H loss from Mo(N(CH3)2)4* to give Mo(CH3NCH2)(N(CH3)2)3* and H* on Mo(110) in the presence of 9.1 C adatoms per nm², A = 1.75 nm² | RPBE//rev-vdW-DF2 (remark: the layer has a lower arrangement that the search missed; the surface itself rearranges; counts from the reactant's rearranged layer; may include a further rebuilding of the surface) | ETS − E(gas-phase reactant) -0.64 eV